fluorinated wurtzite-phase ZnO(101̄0) carrying 11.9 F/nm², surface Zn atom (bonded to F, and to C of the adsorbate; 0.4 Å above the adsorbate-free surface's top heavy atom) beside reacted GaMe3 (split into C2H6Ga (on F and O) and CH3 (on Zn)), coverage 0.75 × 10¹⁴ cm⁻² by r²SCAN+rVV10 (remark: the surface is metastable, as it has a lower form; other products may be lower) → length of the Zn–F bond 1.82 Å, Zn–C bond length to the adsorbate 1.90 Å